Relaxed structures from a DFT study of these cases:
- an O vacancy with added 2 H near the interface of orthorhombic Hf0.5Zr0.5O2(100) on amorphous Al2O3
- an O vacancy near the interface of orthorhombic Hf0.5Zr0.5O2(100) on amorphous Al2O3

They can include metastable forms and reference structures, such as a clean host or a free molecule. Learned potentials proposed many of the starting structures, and made any amorphous part.

A periodic cell (Al54H2Hf25O180Zr25, charge -2), relaxed in r2SCAN:
286
Lattice="11.3069 0 0 0.0483 11.343 0 0 0 24.4208" pbc="T T T"
O 7.105 3.972 0.024
O 6.19 1.603 0.066
O 1.376 3.415 0.136
O 8.618 6.125 0.142
O 3.603 8.193 0.093
O 7.525 8.694 0.095
O 4.476 10.782 0.074
O 4.685 4.491 0.198
O 10.076 10.085 0.359
O 8.968 2.182 0.474
O 11.123 6.456 0.496
O 1.813 10.996 0.49
Zr 6.414 11.111 0.933
Zr 4.134 6.401 1.038
Zr 1.9 1.66 1.117
Zr 8.859 4.261 1.136
Zr 11.094 8.326 1.213
Hf 5.533 3.054 1.44
Hf 1.071 5.076 1.404
Hf 3.248 9.742 1.448
Hf 9.867 0.624 1.53
Hf 7.544 7.222 1.491
O 3.779 1.834 1.759
O 8.161 10.955 1.936
O 10.65 4.038 2.037
O 1.541 8.608 2.046
O 5.923 6.17 2.204
O 9.439 7.929 2.401
O 5.089 10.218 2.442
O 0.41 1.144 2.47
O 7.303 3.419 2.534
O 2.792 5.65 2.509
O 6.054 1.226 2.674
O 3.86 8.01 2.712
O 1.627 3.407 2.758
O 8.364 5.681 2.776
O 10.564 10.284 2.839
O 0.368 6.411 3.078
O 7.091 8.545 3.088
O 2.638 10.953 3.091
O 9.385 1.772 3.186
O 4.865 3.946 3.19
Zr 4.345 0.652 3.715
Zr 8.802 9.667 3.708
Zr 11.141 2.904 3.771
Zr 2.11 7.442 3.784
Zr 6.582 5.144 3.858
Hf 7.552 1.854 4.058
Hf 3.065 4.099 4.104
Hf 9.877 6.381 4.07
Hf 5.326 8.664 4.081
Hf 0.799 10.908 4.086
O 3.164 2.035 4.59
O 9.986 4.349 4.621
O 0.934 8.868 4.625
O 7.707 11.126 4.59
O 5.423 6.624 4.671
O 0.135 1.289 5.098
O 2.4 5.838 5.116
O 9.208 8.109 5.082
O 4.68 10.402 5.086
O 6.926 3.541 5.152
O 5.795 1.315 5.343
O 1.304 3.565 5.385
O 8.084 5.85 5.366
O 3.548 8.141 5.363
O 10.361 10.38 5.413
O 8.829 2.03 5.795
O 4.341 4.308 5.814
O 11.117 6.572 5.797
O 6.619 8.854 5.787
O 2.082 11.093 5.799
Zr 1.937 1.8 6.407
Zr 8.729 4.097 6.411
Zr 4.22 6.383 6.412
Zr 10.997 8.645 6.412
Zr 6.498 10.919 6.39
Hf 9.961 0.625 6.716
Hf 5.483 2.884 6.735
Hf 0.956 5.153 6.729
Hf 7.765 7.436 6.726
Hf 3.246 9.714 6.739
O 6.076 6.276 7.232
O 3.774 1.727 7.257
O 10.572 3.982 7.252
O 1.528 8.576 7.278
O 8.315 10.812 7.274
O 0.434 1.129 7.696
O 7.241 3.433 7.718
O 2.727 5.674 7.708
O 5.038 10.216 7.738
O 9.531 7.955 7.767
O 6.142 1.162 8.008
O 1.597 3.41 8.036
O 8.447 5.69 7.98
O 3.894 7.967 7.986
O 10.652 10.22 8.024
O 0.361 6.287 8.447
O 9.364 1.754 8.459
O 4.878 3.983 8.467
O 7.173 8.519 8.461
O 2.651 10.828 8.455
Zr 11.081 2.878 9.044
Zr 6.63 5.143 9.013
Zr 2.116 7.388 9.022
Zr 4.384 0.602 9.055
Zr 8.851 9.737 9.107
Hf 0.819 10.844 9.312
Hf 3.09 4.009 9.38
Hf 9.879 6.394 9.383
Hf 5.389 8.58 9.393
Hf 7.589 1.782 9.46
O 5.373 6.528 9.809
O 3.136 1.98 9.904
O 9.998 4.358 9.928
O 0.938 8.82 9.93
O 7.649 11.107 9.945
O 0.182 1.226 10.248
O 7.028 3.568 10.302
O 2.411 5.737 10.258
O 9.272 8.125 10.449
O 4.651 10.31 10.355
O 8.047 5.886 10.553
O 3.529 8.043 10.63
O 10.308 10.442 10.644
O 5.66 1.363 10.705
O 1.262 3.517 10.705
O 6.661 8.812 11.096
O 8.865 1.976 11.151
O 4.324 4.232 11.205
O 11.118 6.594 11.195
O 2.072 10.982 11.174
Zr 1.8 1.629 11.557
Zr 4.135 6.288 11.626
Zr 8.59 4.136 11.656
Zr 11.077 8.744 11.698
Zr 6.33 10.793 11.835
Hf 0.859 5.069 11.95
Hf 7.876 7.394 11.987
Hf 3.388 9.609 11.972
Hf 9.904 0.538 12.229
Hf 5.252 2.702 12.249
O 5.958 6.652 12.388
O 10.441 4.117 12.568
O 3.359 1.964 12.755
O 2.451 5.916 12.781
O 1.489 8.47 12.85
O 8.466 10.585 12.789
O 0.288 1.569 12.946
O 7.023 3.471 12.946
O 8.378 5.69 13.109
O 11.169 10.335 13.123
O 6.126 1.066 13.234
O 9.689 8.042 13.19
O 3.932 7.78 13.38
O 1.349 3.762 13.735
H 5.866 10.157 13.749
O 9.317 2 13.839
Al 10.879 2.981 13.863
O 7.354 8.16 13.887
O 3.016 10.328 13.892
Al 5.643 7.554 13.98
Al 2.139 7.123 14.103
Al 8.681 9.413 14.149
O 4.397 3.627 14.225
Al 1.286 9.918 14.199
Al 2.832 2.748 14.345
Al 7.769 2.668 14.318
O 0.41 6.261 14.498
Al 7.725 5.686 14.739
Al 6.418 0.167 14.756
O 5.942 5.944 14.839
Al 10.297 7.289 14.776
H 2.723 1.143 14.934
Al 4.224 9.893 15.131
Al 4.482 5.02 15.247
O 1.653 8.424 15.329
O 7.866 10.489 15.337
O 8.029 4.075 15.412
O 2.844 5.798 15.384
O 10.136 9.005 15.447
O 6.998 1.681 15.498
O 10.756 3.826 15.514
Al 1.105 4.663 15.479
O 5.271 8.44 15.507
O 0.868 11.071 15.613
O 8.975 6.542 15.735
O 5.107 11.285 15.843
O 2.055 3.085 15.958
Al 1.757 1.286 16.345
Al 9.353 3.974 16.605
O 3.272 9.918 16.646
Al 11.119 10.031 16.559
O 4.477 4.833 17.007
Al 6.168 8.135 17.016
Al 2.234 8.617 17
Al 8.288 10.277 17.013
Al 7.342 1.932 17.166
O 9.089 2.316 17.233
O 1.154 5.277 17.245
Al 2.931 5.625 17.45
O 6.682 6.438 17.42
O 7.914 8.594 17.351
O 9.892 10.913 17.465
Al 4.357 11.078 17.481
O 2.88 0.863 17.697
O 0.52 1.465 17.676
Al 8.591 6.851 17.651
O 7.374 0.266 17.805
O 3.112 7.346 17.796
O 0.738 9.173 17.822
O 6.486 3.173 17.922
Al 5.992 4.823 17.901
O 5.415 9.417 17.927
O 8.981 5.044 17.977
Al 10.177 1.243 18.113
O 10.33 7.128 18.285
Al 0.229 5.845 18.614
O 5.081 0.307 18.989
Al 1.693 1.112 19.059
O 3.102 5.338 19.308
Al 0.038 8.337 19.291
Al 6.906 0.081 19.489
O 1.209 7.003 19.519
Al 4.992 9.206 19.584
O 10.167 2.056 19.729
O 1.668 2.831 19.741
O 5.879 4.934 19.662
O 7.982 6.798 19.719
Al 3.058 7.22 19.742
O 10.845 4.704 19.776
O 3.216 9.193 19.813
Al 9.039 5.119 19.945
O 4.989 7.471 19.87
O 0.542 11.21 19.918
O 8.711 0.12 20.148
O 9.828 8.908 20.125
Al 3.037 3.876 20.233
O 4.441 2.841 20.32
O 8.128 3.674 20.315
Al 6.309 6.456 20.33
O 2.79 0.529 20.394
Al 4.464 1.089 20.425
O 6.777 1.617 20.379
Al 0.058 3.151 20.375
Al 6.275 3.37 20.448
O 6.379 10.005 20.368
Al 8.58 1.933 20.632
Al 10.263 10.603 20.641
Al 2.053 10.258 20.694
O 0.815 8.972 20.957
Al 8.904 7.698 21.122
O 9.318 5.991 21.557
O 3.036 7.18 21.8
O 2.496 4.3 21.926
O 4.986 0.314 21.963
O 7.742 8.706 22.027
O 0.185 2.742 22.095
O 6.412 6.261 22.069
Al 6.304 10.312 22.106
O 6.214 3.53 22.263
O 8.722 2.063 22.399
O 0.463 6.366 22.428
Al 0.273 8.127 22.39
O 2.777 10.119 22.379
O 10.323 10.58 22.397
Al 2.121 5.909 22.63
O 5.289 8.905 22.564
Al 3.58 8.571 22.784
Al 1.76 2.985 22.887
O 9.87 7.998 22.886
Al 3.626 0.149 23.098
Al 6.587 7.789 23.1
O 2.708 1.608 23.345
Al 10.056 6.006 23.277
Al 7.27 2.504 23.368
Al 10.166 2.471 23.409
Al 6.039 4.989 23.387
Al 8.846 9.589 23.387
O 7.43 10.879 23.371
O 10.029 4.229 23.755
O 0.822 8.941 23.817
Al 0.252 10.686 23.803
O 11.138 1.107 24.221
O 5.911 6.697 24.32
O 2.41 5.844 24.361

A periodic cell (Al54H2Hf25O180Zr25, charge -1, net moment 1 μB), relaxed in r2SCAN:
286
Lattice="11.3069 0 0 0.0483 11.343 0 0 0 24.4208" pbc="T T T"
O 7.101 3.972 0.042
O 6.193 1.597 0.076
O 1.377 3.416 0.14
O 8.615 6.129 0.143
O 3.603 8.194 0.094
O 7.512 8.705 0.103
O 4.474 10.782 0.079
O 4.682 4.489 0.205
O 10.072 10.092 0.358
O 8.954 2.18 0.464
O 11.12 6.456 0.501
O 1.808 10.996 0.5
Zr 6.415 11.1 0.929
Zr 4.131 6.398 1.036
Zr 1.898 1.66 1.119
Zr 8.859 4.264 1.134
Zr 11.089 8.331 1.206
Hf 5.532 3.048 1.443
Hf 1.069 5.074 1.403
Hf 3.243 9.739 1.448
Hf 9.863 0.625 1.529
Hf 7.539 7.223 1.49
O 3.776 1.827 1.772
O 8.16 10.954 1.946
O 10.648 4.03 2.041
O 1.535 8.601 2.047
O 5.92 6.172 2.211
O 9.438 7.929 2.403
O 5.084 10.214 2.45
O 0.406 1.142 2.476
O 7.302 3.415 2.544
O 2.79 5.646 2.511
O 6.053 1.221 2.683
O 3.856 8.006 2.716
O 1.625 3.402 2.762
O 8.363 5.68 2.777
O 10.565 10.282 2.838
O 0.366 6.399 3.088
O 7.089 8.542 3.098
O 2.635 10.943 3.104
O 9.382 1.768 3.191
O 4.865 3.942 3.198
Zr 4.341 0.646 3.712
Zr 8.8 9.666 3.702
Zr 11.138 2.9 3.768
Zr 2.105 7.435 3.779
Zr 6.581 5.138 3.854
Hf 7.547 1.85 4.058
Hf 3.062 4.094 4.101
Hf 9.872 6.379 4.066
Hf 5.32 8.659 4.08
Hf 0.795 10.904 4.085
O 3.161 2.028 4.601
O 9.983 4.345 4.628
O 0.928 8.863 4.628
O 7.703 11.119 4.603
O 5.421 6.619 4.678
O 0.134 1.284 5.108
O 2.398 5.832 5.119
O 9.204 8.105 5.086
O 4.678 10.396 5.101
O 6.923 3.538 5.163
O 5.79 1.31 5.351
O 1.299 3.559 5.388
O 8.08 5.847 5.37
O 3.542 8.136 5.367
O 10.353 10.376 5.414
O 8.828 2.025 5.804
O 4.335 4.298 5.824
O 11.111 6.567 5.803
O 6.61 8.849 5.803
O 2.075 11.085 5.815
Zr 1.936 1.796 6.402
Zr 8.73 4.092 6.405
Zr 4.217 6.374 6.406
Zr 10.996 8.638 6.4
Zr 6.495 10.912 6.386
Hf 9.964 0.622 6.712
Hf 5.483 2.88 6.733
Hf 0.952 5.146 6.721
Hf 7.76 7.428 6.722
Hf 3.244 9.704 6.737
O 6.074 6.268 7.239
O 3.773 1.718 7.27
O 10.571 3.973 7.26
O 1.526 8.569 7.28
O 8.312 10.81 7.289
O 0.438 1.118 7.713
O 7.247 3.417 7.733
O 2.722 5.663 7.71
O 9.523 7.956 7.772
O 5.035 10.205 7.767
O 6.139 1.151 8.014
O 1.597 3.399 8.038
O 8.447 5.683 7.981
O 3.891 7.956 7.989
O 10.655 10.21 8.019
O 9.373 1.745 8.467
O 4.882 3.979 8.475
O 0.356 6.278 8.45
O 7.169 8.512 8.484
O 2.659 10.811 8.481
Zr 4.377 0.6 9.048
Zr 11.083 2.873 9.043
Zr 6.629 5.145 9.01
Zr 2.106 7.379 9.011
Zr 8.861 9.723 9.083
Hf 0.811 10.844 9.305
Hf 7.587 1.808 9.435
Hf 3.086 4.008 9.368
Hf 9.873 6.387 9.379
Hf 5.374 8.582 9.387
O 5.375 6.534 9.815
O 3.141 1.972 9.912
O 9.998 4.351 9.934
O 0.935 8.819 9.928
O 7.655 11.109 9.963
O 0.171 1.216 10.277
O 7.028 3.571 10.31
O 2.417 5.729 10.257
O 9.261 8.122 10.45
O 4.674 10.321 10.422
O 8.048 5.882 10.553
O 3.518 8.043 10.623
O 10.302 10.432 10.633
O 5.683 1.359 10.7
O 1.266 3.511 10.707
O 6.623 8.822 11.133
O 8.853 1.966 11.154
O 4.331 4.223 11.213
O 11.12 6.598 11.196
O 2.055 10.963 11.194
Zr 1.815 1.635 11.557
Zr 4.147 6.281 11.617
Zr 8.598 4.134 11.656
Zr 11.063 8.744 11.683
Zr 6.433 10.835 11.754
Hf 0.866 5.073 11.948
Hf 7.871 7.385 11.988
Hf 3.323 9.573 11.978
Hf 9.944 0.559 12.206
Hf 5.261 2.711 12.257
O 5.963 6.632 12.393
O 10.45 4.113 12.569
O 8.452 10.598 12.75
O 3.376 1.949 12.756
O 2.456 5.944 12.769
O 1.532 8.512 12.799
O 0.316 1.57 12.952
O 7.042 3.427 12.956
O 8.373 5.684 13.109
O 11.165 10.331 13.119
O 6.103 0.99 13.202
O 9.686 8.045 13.18
O 3.961 7.818 13.35
O 1.368 3.769 13.726
H 5.707 10.103 13.686
O 9.352 1.986 13.84
Al 10.903 2.986 13.869
O 7.355 8.169 13.877
O 3.041 10.336 13.879
Al 5.656 7.546 13.989
Al 2.14 7.124 14.103
Al 8.686 9.421 14.129
O 4.409 3.624 14.218
Al 1.293 9.948 14.199
Al 2.843 2.744 14.346
Al 7.823 2.678 14.334
O 0.416 6.281 14.479
Al 7.736 5.686 14.749
Al 6.395 0.18 14.763
O 5.952 5.935 14.84
Al 10.295 7.3 14.776
H 2.726 1.144 14.937
Al 4.23 9.879 15.144
Al 4.487 5.017 15.25
O 1.665 8.442 15.3
O 7.836 10.486 15.303
O 8.062 4.079 15.413
O 2.85 5.806 15.363
O 10.131 9.022 15.429
O 6.997 1.689 15.472
O 10.774 3.833 15.513
Al 1.121 4.67 15.482
O 5.265 8.421 15.515
O 0.869 11.082 15.604
O 8.979 6.553 15.732
O 5.1 11.284 15.846
O 2.066 3.091 15.954
Al 1.757 1.296 16.352
Al 9.375 3.972 16.619
O 3.264 9.922 16.642
Al 11.111 10.046 16.552
O 4.471 4.84 17.008
Al 6.161 8.129 17.03
Al 2.227 8.619 16.992
Al 8.273 10.28 16.99
Al 7.343 1.935 17.149
O 9.091 2.311 17.226
O 1.16 5.29 17.241
O 7.907 8.598 17.339
O 6.685 6.434 17.422
O 9.876 10.921 17.442
Al 2.934 5.632 17.469
Al 4.35 11.077 17.49
O 2.877 0.866 17.698
O 0.514 1.465 17.673
Al 8.591 6.857 17.657
O 7.355 0.267 17.781
O 3.112 7.355 17.789
O 0.73 9.178 17.804
O 6.486 3.182 17.882
Al 5.988 4.824 17.904
O 5.407 9.421 17.926
O 8.998 5.05 17.978
Al 10.172 1.238 18.125
O 10.33 7.141 18.279
Al 0.228 5.857 18.612
O 5.077 0.308 18.993
Al 1.689 1.119 19.062
O 3.103 5.348 19.315
Al 0.036 8.348 19.287
Al 6.907 0.089 19.477
O 1.21 7.017 19.51
Al 4.997 9.213 19.589
O 10.173 2.077 19.727
O 1.671 2.841 19.736
O 5.88 4.929 19.665
O 7.982 6.8 19.717
Al 3.058 7.233 19.748
O 10.852 4.72 19.781
O 3.219 9.2 19.816
O 4.993 7.476 19.866
O 0.537 11.214 19.908
Al 9.043 5.125 19.951
O 8.725 0.136 20.111
O 9.825 8.913 20.126
Al 3.041 3.882 20.238
O 4.444 2.846 20.332
O 8.127 3.684 20.315
Al 6.308 6.454 20.331
O 2.785 0.537 20.397
Al 4.461 1.094 20.428
O 6.782 1.624 20.367
Al 0.065 3.165 20.378
O 6.391 10.012 20.363
Al 6.276 3.374 20.472
Al 8.585 1.945 20.625
Al 10.262 10.608 20.638
Al 2.053 10.265 20.697
O 0.813 8.981 20.955
Al 8.901 7.703 21.122
O 9.315 5.998 21.562
O 3.032 7.187 21.799
O 2.499 4.305 21.929
O 4.987 0.315 21.962
O 7.739 8.707 22.032
O 0.193 2.748 22.096
O 6.405 6.259 22.072
Al 6.306 10.315 22.102
O 6.227 3.523 22.281
O 8.731 2.063 22.392
O 0.461 6.372 22.429
Al 0.271 8.133 22.388
O 2.774 10.126 22.382
O 10.319 10.587 22.395
Al 2.119 5.915 22.63
O 5.287 8.909 22.56
Al 3.578 8.576 22.785
Al 1.767 2.989 22.891
O 9.869 8.005 22.893
Al 3.63 0.153 23.1
Al 6.58 7.79 23.1
Al 10.056 6.011 23.278
O 2.711 1.609 23.355
Al 7.293 2.495 23.391
Al 10.172 2.473 23.403
Al 6.041 4.985 23.393
Al 8.843 9.593 23.386
O 7.431 10.884 23.369
O 10.027 4.231 23.758
O 0.82 8.947 23.816
Al 0.25 10.691 23.801
O 11.138 1.112 24.226
O 5.912 6.696 24.325
O 2.406 5.846 24.362

A periodic cell (Al54H2Hf25O180Zr25, charge +4), relaxed in r2SCAN:
286
Lattice="11.3069 0 0 0.0483 11.343 0 0 0 24.4208" pbc="T T T"
O 6.202 1.561 0.105
O 7.094 3.947 0.086
O 8.604 6.124 0.145
O 3.61 8.173 0.102
O 7.464 8.724 0.122
O 4.485 10.748 0.089
O 1.381 3.398 0.179
O 4.678 4.465 0.227
O 10.059 10.09 0.359
O 8.935 2.16 0.455
O 11.112 6.448 0.519
O 1.804 10.976 0.525
Zr 6.422 11.051 0.918
Zr 4.129 6.37 1.036
Zr 1.904 1.634 1.137
Zr 8.859 4.259 1.129
Zr 11.084 8.334 1.205
Hf 5.534 3.016 1.448
Hf 1.062 5.06 1.406
Hf 3.237 9.716 1.448
Hf 9.859 0.614 1.524
Hf 7.523 7.214 1.48
O 3.782 1.794 1.818
O 8.166 10.933 1.97
O 10.639 4.016 2.067
O 1.533 8.577 2.057
O 5.91 6.171 2.23
O 9.43 7.913 2.408
O 0.397 1.125 2.494
O 2.785 5.624 2.526
O 5.074 10.195 2.475
O 7.301 3.397 2.576
O 6.064 1.193 2.704
O 3.853 7.982 2.725
O 1.624 3.375 2.779
O 8.358 5.664 2.776
O 10.584 10.247 2.822
O 0.365 6.377 3.109
O 7.086 8.527 3.111
O 2.634 10.923 3.124
O 9.379 1.742 3.209
O 4.87 3.919 3.221
Zr 4.34 0.631 3.693
Zr 8.796 9.658 3.663
Zr 11.131 2.883 3.753
Zr 6.579 5.115 3.831
Zr 2.103 7.411 3.758
Hf 7.54 1.838 4.05
Hf 9.861 6.372 4.034
Hf 3.059 4.075 4.086
Hf 5.31 8.649 4.06
Hf 0.792 10.892 4.06
O 3.159 2.007 4.633
O 0.937 8.853 4.64
O 7.701 11.104 4.626
O 9.985 4.336 4.656
O 5.427 6.602 4.701
O 0.144 1.269 5.132
O 2.404 5.813 5.132
O 9.204 8.094 5.086
O 4.676 10.383 5.134
O 6.924 3.529 5.208
O 5.789 1.299 5.374
O 1.284 3.548 5.393
O 8.073 5.834 5.365
O 3.535 8.12 5.378
O 10.342 10.372 5.392
O 8.835 2.023 5.824
O 11.108 6.562 5.809
O 6.598 8.841 5.814
O 4.321 4.273 5.851
O 2.065 11.065 5.85
Zr 11.007 8.629 6.335
Zr 6.513 10.893 6.346
Zr 1.945 1.78 6.363
Zr 8.744 4.085 6.36
Zr 4.223 6.351 6.369
Hf 9.985 0.616 6.67
Hf 5.495 2.873 6.719
Hf 0.948 5.143 6.673
Hf 7.761 7.421 6.667
Hf 3.257 9.69 6.704
O 3.783 1.706 7.307
O 10.569 3.991 7.295
O 6.081 6.261 7.258
O 1.53 8.562 7.298
O 8.336 10.797 7.285
O 2.71 5.649 7.722
O 0.445 1.107 7.752
O 7.274 3.408 7.806
O 9.526 7.945 7.764
O 5.048 10.194 7.822
O 1.593 3.369 8.025
O 8.456 5.677 7.978
O 3.897 7.938 8.002
O 10.695 10.178 7.988
O 6.15 1.154 8.055
O 9.398 1.753 8.472
O 4.902 4.008 8.478
O 0.359 6.28 8.468
O 7.176 8.514 8.463
O 2.693 10.8 8.528
Zr 4.374 0.596 9.007
Zr 11.07 2.883 9.003
Zr 6.645 5.163 8.964
Zr 2.078 7.401 8.958
Zr 8.911 9.68 8.971
Hf 3.059 4.056 9.248
Hf 9.862 6.379 9.33
Hf 5.373 8.616 9.32
Hf 0.807 10.882 9.265
Hf 7.605 1.9 9.377
O 5.411 6.574 9.823
O 3.255 2.035 9.925
O 7.776 11.174 9.89
O 9.992 4.354 9.978
O 0.998 8.864 9.987
O 0.181 1.244 10.336
O 2.428 5.748 10.26
O 6.926 3.594 10.43
O 9.294 8.103 10.444
O 8.048 5.871 10.57
O 3.518 8.082 10.646
O 4.747 10.344 10.586
O 10.312 10.445 10.596
O 1.314 3.558 10.717
O 5.83 1.308 10.78
O 6.742 8.867 11.026
O 8.898 2.034 11.144
O 4.334 4.27 11.147
O 11.181 6.626 11.211
O 2.054 11.036 11.179
Zr 1.915 1.692 11.477
Zr 4.191 6.257 11.482
Zr 6.732 10.8 11.526
Zr 11.028 8.769 11.615
Zr 8.685 4.139 11.665
Hf 0.952 5.16 11.917
Hf 3.22 9.587 11.901
Hf 5.398 2.868 12.015
Hf 7.867 7.385 11.976
Hf 10.103 0.682 12.123
O 5.808 6.837 12.461
O 10.566 4.188 12.637
O 3.573 1.935 12.703
O 8.459 10.783 12.718
O 2.543 6.205 12.768
O 0.477 1.671 12.934
O 1.566 8.613 12.863
O 7.121 3.199 12.971
O 8.255 5.676 13.13
O 9.632 8.054 13.124
O 11.074 10.348 13.103
O 5.795 0.312 13.33
H 4.852 0.564 13.351
O 4.381 8.895 13.466
O 7.32 8.456 13.732
O 9.515 1.989 13.845
Al 11.04 3.013 13.927
O 1.496 3.901 13.944
O 2.809 10.718 13.966
O 4.441 3.817 14.129
Al 5.741 7.732 14.051
Al 8.759 9.545 14.057
Al 2.987 2.854 14.151
Al 1.951 7.151 14.161
Al 1.131 9.935 14.223
H 2.68 0.319 14.321
Al 7.993 2.644 14.371
O 0.31 6.375 14.492
Al 10.121 7.313 14.743
Al 7.701 5.608 14.819
O 5.967 6.024 14.832
Al 6.444 0.132 15.013
O 2.426 1.682 15.242
Al 4.465 5.162 15.234
Al 4.103 9.714 15.153
O 2.781 5.9 15.306
O 1.744 8.482 15.303
O 7.879 10.46 15.329
O 7.012 1.694 15.413
O 8.185 4.031 15.429
O 10.132 9 15.362
Al 1.013 4.958 15.453
O 10.885 3.833 15.592
O 5.254 8.357 15.643
O 8.874 6.585 15.724
O 0.729 10.943 15.659
O 5.029 11.143 15.813
Al 1.623 0.866 16.526
Al 11.005 9.918 16.631
Al 9.447 3.874 16.714
O 3.182 9.928 16.651
O 4.394 4.838 16.971
Al 7.354 1.929 17.141
Al 2.213 8.594 17.068
Al 8.217 10.211 17.057
O 1.219 5.216 17.244
Al 6.096 8.06 17.174
O 9.1 2.218 17.285
O 7.844 8.546 17.401
O 6.651 6.362 17.462
O 9.809 10.816 17.484
Al 2.95 5.638 17.622
Al 4.327 10.996 17.556
O 7.246 0.238 17.702
O 0.438 1.377 17.739
Al 8.558 6.815 17.738
O 2.805 0.724 17.832
O 6.441 3.177 17.756
O 3.155 7.355 17.811
O 0.712 9.132 17.834
Al 5.915 4.78 17.925
O 9.071 5.023 17.982
O 5.344 9.421 17.985
O 10.337 7.141 18.247
Al 10.092 1.097 18.332
Al 0.21 5.842 18.609
O 5.054 0.33 19.02
Al 1.634 1.117 19.17
Al 11.335 8.315 19.333
Al 6.872 0.129 19.443
O 3.137 5.348 19.388
O 1.232 6.997 19.472
O 1.688 2.866 19.738
O 5.852 4.874 19.679
O 8 6.756 19.711
Al 5.022 9.209 19.681
O 10.22 2.168 19.788
O 10.874 4.765 19.83
Al 3.071 7.243 19.839
O 8.846 0.218 19.875
O 5.03 7.46 19.863
O 3.234 9.195 19.867
O 0.505 11.19 19.929
Al 9.064 5.121 20.008
O 9.805 8.892 20.137
O 8.108 3.708 20.322
Al 3.068 3.868 20.302
Al 6.316 6.399 20.342
O 6.842 1.625 20.358
O 4.456 2.819 20.379
Al 0.11 3.225 20.443
O 6.455 10.04 20.356
O 2.734 0.544 20.495
Al 4.411 1.073 20.468
Al 8.621 2.001 20.628
Al 6.276 3.352 20.55
Al 10.249 10.582 20.646
Al 2.043 10.245 20.746
O 0.807 8.945 20.962
Al 8.897 7.69 21.164
O 9.303 5.99 21.598
O 3.028 7.177 21.804
O 4.986 0.288 21.966
O 2.519 4.297 21.968
O 7.724 8.692 22.047
O 0.237 2.758 22.138
O 6.4 6.226 22.08
Al 6.316 10.31 22.106
O 6.254 3.48 22.333
O 8.761 2.047 22.39
O 0.456 6.36 22.439
Al 0.262 8.117 22.41
O 2.757 10.11 22.42
O 10.284 10.583 22.392
O 5.275 8.895 22.512
Al 2.113 5.905 22.65
Al 3.573 8.568 22.803
Al 1.803 2.982 22.941
O 9.859 8.001 22.909
Al 3.635 0.137 23.121
Al 6.556 7.771 23.097
Al 10.056 6.002 23.303
O 2.738 1.6 23.41
Al 7.342 2.451 23.446
Al 10.197 2.465 23.405
Al 6.049 4.954 23.417
Al 8.834 9.589 23.397
O 7.44 10.888 23.364
O 10.032 4.219 23.78
O 0.81 8.945 23.826
Al 0.241 10.688 23.804
O 11.143 1.101 24.239
O 5.912 6.675 24.334
O 2.398 5.835 24.379
